{"compound": "TiVTa6", "space_group": "P4/mmm", "method": "PET-MAD-S 1.6 (machine-learned potential)", "c44 [GPa]": 53.99, "ν_VRH": 0.367, "aggregate compressional wave velocity VP [km s⁻¹]": 3.694, "transverse wave speed cT in a polycrystalline solid [km s⁻¹]": 1.692, "θD^el [K]": 218.8}
{"compound": "TiVAl2", "space_group": "I4/mmm", "method": "PET-MAD-S 1.6 (machine-learned potential)", "c44 [GPa]": 109.1, "ν_VRH": 0.293}
{"compound": "Ba2NCl", "space_group": "R-3m", "method": "PET-OMAD-S (machine-learned potential)", "c44 [GPa]": 20.11, "ν_VRH": 0.303, "aggregate compressional wave velocity VP [km s⁻¹]": 3.574, "transverse wave speed cT in a polycrystalline solid [km s⁻¹]": 1.902, "θD^el [K]": 210.8}
{"compound": "Li6OTe2", "space_group": "P-3m1", "method": "PET-OMat-S (machine-learned potential)", "c44 [GPa]": 17.66, "ν_VRH": 0.296, "aggregate compressional wave velocity VP [km s⁻¹]": 3.860, "transverse wave speed cT in a polycrystalline solid [km s⁻¹]": 2.079, "θD^el [K]": 271.2}
{"compound": "CdHg4Se5", "space_group": "I-4", "method": "N12", "c44 [GPa]": 22.75, "ν_VRH": 0.352, "aggregate compressional wave velocity VP [km s⁻¹]": 3.003, "transverse wave speed cT in a polycrystalline solid [km s⁻¹]": 1.435, "θD^el [K]": 155.8}
{"compound": "ordered Ga0.5In0.5As0.25Sb0.75", "space_group": "R3m", "method": "MACE-MPA-0 (machine-learned potential)", "c44 [GPa]": 17.98, "ν_VRH": 0.302, "Vickers hardness HV from an empirical formula [GPa]": 3.099, "aggregate compressional wave velocity VP [km s⁻¹]": 3.686, "transverse wave speed cT in a polycrystalline solid [km s⁻¹]": 1.964, "θD^el [K]": 206.7}
{"compound": "Zr2RuIn", "space_group": "P4/mmm", "method": "PET-MAD-S 1.6 (machine-learned potential)", "c44 [GPa]": 25.30, "ν_VRH": 0.353, "aggregate compressional wave velocity VP [km s⁻¹]": 4.160, "transverse wave speed cT in a polycrystalline solid [km s⁻¹]": 1.981, "θD^el [K]": 243.9}
{"compound": "NiGeO3", "space_group": "R-3", "method": "DFT-PBEsol", "c44 [GPa]": 89.19, "maximum atom-resolved spin moment [Bohr magnetons]": 1.568, "ν_VRH": 0.301, "aggregate compressional wave velocity VP [km s⁻¹]": 7.362, "transverse wave speed cT in a polycrystalline solid [km s⁻¹]": 3.924, "θD^el [K]": 615.0}